## the sixth intermediate in the aqueous oxidation of the Ga-As bond of GaCl2(H2O)-AsH2 (a cluster model of GaAs) by Br2, 3 further explicit waters, etchant at 1 mol/L, multistep oxidation; at this point: with the bond whole and a new group other than water on the metal after the oxidant has split
ωB97M-V/SMD//B3LYP-D4 results
Ga-As Wiberg bond order (bond to the leaving group): 0.67
intrinsic atomic orbital charge on the central Ga: 0.61 e
intrinsic atomic orbital charge on the leaving As: 0.66 e
Ga-Br Wiberg bond order (new bond): 0.90

## the first intermediate in the aqueous oxidation of the Ga-As bond of Ga(OH)2(H2O)-AsH2 (a cluster model of GaAs) by HO2⁻, 3 further explicit waters, etchant at 1 mol/L, multistep oxidation; at this point: with the bond whole and no new group other than water on the metal after the oxidant has split
ωB97M-V/SMD//B3LYP-D4 results
Ga-As Wiberg bond order (bond to the leaving group): 0.67
intrinsic atomic orbital charge on the central Ga: 1.14 e
intrinsic atomic orbital charge on the leaving As: 0.83 e

## TS1 (Ga(OH)2(H2O)-AsH2 + HF, Ga–As cleavage, GaAs cluster model, aq.), 3 further explicit waters, etchant at 1 mol/L, a path on which the metal first binds the new group; at this point: Ga-F forms
ωB97M-V/SMD//B3LYP-D4 results
Ga-As Wiberg bond order (bond to the leaving group): 0.99
intrinsic atomic orbital charge on the central Ga: 1.06 e
intrinsic atomic orbital charge on the leaving As: -0.10 e
Ga-F Wiberg bond order (forming bond): 0.20